Within HSE06 hybrid DFT, triclinic Al6PAs2Sb3 [#1] (lattice fixed to that of Ga6PAs2Sb3) is found to have a computed band gap of 1.4 eV.
Within MS1, monoclinic HgGeTe [#12] (at p = 1.5 GPa) is found to have a computed band gap of 0.0 eV.
Within HSE06@PBE, orthorhombic dilithium metasilicate (Li2SiO3) [#36] (ε_[010] = +3.6%, uniaxial) is found to have a computed band gap of 6.9 eV.
orthorhombic selenium(IV) oxide (SeO2) [#26] (at p = 2 GPa) was studied in TASK, where its computed band gap equals 4.8 eV.
Rb2Pt4SeS5 [Cm] was studied in r2SCANh, where its computed band gap equals 2.0 eV.
Within HSE06 hybrid DFT, Au5Zn3 [P4/mmm] (at 5 GPa) is found to have a computed band gap of 0.0 eV.
tetragonal intermetallic AgCu [#123] (ε_[100] = -1%, uniaxial) was studied in HSE06 hybrid DFT, where its computed band gap equals 0.0 eV.
Within r2SCAN meta-GGA, orthorhombic strontium iridium boride SrIr2B2 [#70] (under biaxial strain of +1.5% in the (001) plane) is found to have a computed band gap of 0.0 eV.